Calculated properties

According to PBEsol on HSE06 geometries, a complex of Sc incorporated on the Hf sublattice and Ti incorporated on the Hf sublattice in ordered Hf₀.₅Zr₀.₅O₂ in #7 (polar orthorhombic phase, Hf and Zr in alternate (001) planes, charge 0, spin 1/2, about C1 symmetry, nucleus: Sc with 7 O at 2.10 to 2.32 Å, part of the defect, 2.16 Å from the atom with the most spin) (remark: transition-metal guests' couplings missed their lab check; a lower, rearranged state exists) has a ⁴⁵Sc isotropic hfc constant of -10.8 MHz and a (A∥ − a_iso)/2 for the ⁴⁵Sc nucleus of 0.19 MHz. At the r²SCAN on HSE06 geometries level, a complex of Sc incorporated on the Si sublattice and vanadium incorporated on the Si sublattice in 4H-carborundum (4H polytype, charge -1, spin 1/2, on the quasi-cubic site of Si and the quasi-cubic site of Si, about C1 symmetry, nucleus: Sc with 4 C at 2.10 to 2.14 Å, part of the defect, 3.09 Å from the atom with the most spin) (remark: transition-metal guests' couplings missed their lab check) shows a ⁴⁵Sc isotropic hfc constant of -16.7 MHz and a (A∥ − a_iso)/2 for the ⁴⁵Sc nucleus of -2.08 MHz.